PtNiCu3(010) slab [Imm2], 5.3 Å thick layer by r²SCAN => vacuum work function 4.88 eV
IrB3(11-20) slab [P-6m2], 8.7 Å thick layer by LDA => vacuum work function 5.74 eV
NbNi3(0001) slab [R-3m], 6.4 Å thick layer by r²SCAN => vacuum work function 4.87 eV
LaMnFeSi2(100) slab [I-4m2], 7.9 Å thick layer by r²SCAN => vacuum work function 3.76 eV